Simulation summary

| compound | symmetry | system | functional | result |
|---|---|---|---|---|
| PbSnSTe | R3m | (11-20) surface, 6.5 Å film | WC | conduction band minimum below the vacuum level 4.1 eV |
| Si2Ge2H | - | 2D sheet, with Cl for the outermost H | GLLB-SC | calculated direct band gap 1.119 eV |